Simulation summary

CCSD(T) with measured sublimation enthalpies gives the reaction MoO2F2(g) + H2O(g) → Mo(s) + 3/2 O2(g) + 2 HF(g) a reaction enthalpy at 298 K of 6.76 eV.
ωB97M(2) with measured sublimation enthalpies gives the reaction Ru(CH2CHCHCH2)(PhEt)(g) + 4 NH3(g) → Ru(s) + PhEt(g) + 4 HCN(g) + 7 H2(g) (PhEt: ethylbenzene) (remark: the same calculation in ωB97M-V missed its lab check) a reaction enthalpy at 298 K of 6.20 eV.
ωB97M(2) with measured sublimation enthalpies predicts that the reaction Rh(C2H4)2(acac)(g) + 3 (CH3)2NNH2(g) → Rh(s) + 3 CH3NCH2(g) + 2 C2H4(g) + 3 HCN(g) + 2 CO(g) + 13/2 H2(g) (acac: acetylacetonate) (remark: the same calculation in ωB97M-V missed its lab check) has a reaction enthalpy at 298 K of 6.00 eV.